Computed values

monoclinic Pt<sub>2</sub>NiAg<sub>3</sub> (C2/m, #12) | WC | electronic density of states near the Fermi level (within about 0.2 eV): 0.643 states/eV per atom